Simulation summary

[r2SCAN+rVV10] porous OSG (SiCOH) network of composition Si27C18O45H54 with three Si atoms for every two methyl groups, reaction Si-CH3 + CH3OH → Si-OCH3 + CH4 of one molecule with one Si-CH3 bond, at one 1.85 Å bond picked for a low product, with the attacked Si bonded to 3 O and 1 C, and the leaving C to 3 H and 1 Si at angles of 111°, 111° and 112° to the bond, in the product (remark: the glass is a bond-switching model): partial charge of the attacked silicon from Bader analysis = 3.26 e, QTAIM charge of the molecule's O atom = -1.41 e
[r2SCAN+rVV10] amorphous Si2N2O, reaction Si-O + CH3OH → Si-OCH3 + H-O of one molecule with one Si-O bond, at one 1.63 Å bond picked for a low transition state, with the attacked Si bonded to 3 O and 1 N, and the leaving O to 2 Si at an angle of 122° to the bond, at the transition state (remark: a learned potential made the glass; the attacked bond doesn't fully break): partial charge of the attacked silicon from Bader analysis = 3.22 e, atoms-in-molecules (AIM) net charge of the leaving oxygen = -1.55 e, QTAIM charge of the molecule's O atom = -1.37 e, Bader charge of the transferred hydrogen = 0.66 e
[r2SCAN+rVV10] non-crystalline SiCN hydrogenated to 21 at.% H (cell formula Si46N32C26H28), reaction Si-H + HBr → Si-Br + H2 of one molecule with one Si-H bond, at one 1.5 Å bond picked as typical, with the attacked Si bonded to H at 1.50, C at 1.82, C at 1.84 and C at 1.88 Å, and the leaving H to 1 Si, before the molecule comes (remark: the glass is a bond-switching model): partial charge of the attacked silicon from Bader analysis = 2.76 e, atoms-in-molecules (AIM) net charge of the leaving hydrogen = -0.68 e
[r2SCAN+rVV10] non-crystalline silicon oxycarbide containing 9 atom % C but no H (simulation cell Si42C10O64), reaction Si-O + H2S → Si-SH + H-O of one molecule with one Si-O bond, at one 1.67 Å bond picked for a low transition state and for a low product, with the attacked Si bonded to 4 O, and the leaving O to 2 Si at an angle of 133° to the bond, before the molecule comes (remark: the glass is a bond-switching model): partial charge of the attacked silicon from Bader analysis = 3.26 e, atoms-in-molecules (AIM) net charge of the leaving oxygen = -1.61 e